We ran PET-OMat-S (machine-learned potential) on AlRu$_{3}$IrTa$_{3}$ (I4mm, #107) (remark: doubtful: the cell and its end members may not have kept one structure) and found that its alloy formation enthalpy from the P4/mmm parent compounds Ta$_{3}$Ru$_{4}$Al and Ta$_{3}$Ir$_{4}$Al is 33.40 meV/atom.